Calculated properties

S⁻ + WO₂⁺ ion-pair channel of gas-phase WO₂S under electron impact by B2GP-PLYP-D3(BJ)//ωB97X-D3(BJ) (remark: not checked against measurements) => Eth (thermochemical, 0 K) 11.23 eV